r2SCAN+rVV10 predicts that LiMn3S4F2 (P-3m1) has a spin polarisation of current of 100 %.

r2SCAN+rVV10 predicts that Co2RuTa4Se12 (C2/m) has a spin polarisation of current of -5 %.

r2SCAN+rVV10 predicts that Rb4Pu3SnTe8 (R-3m) has a spin polarisation of current of 69 %.

r2SCAN predicts that Ba3LaTi2O9 (P-3m1) has a spin polarisation of current of -100 %.